With DFT (r2SCAN), we obtain for a neutral K vacancy (V_K) in KTm2Cu3Se5 (potassium thulium copper selenide) (space group Cmcm) (under potassium-rich conditions) a defect formation energy (no ionic relaxation) of 2.80 eV.

With DFT (r2SCAN), we obtain for a neutral O-site vacancy (VO) in tetragonal Pb$_3$O$_4$ (Wyckoff position 8h (0.09, 0.63, 0), in the O-rich limit) a defect formation energy (no ionic relaxation) of 3.23 eV and a change in net magnetic moment of 0.0 μ_B.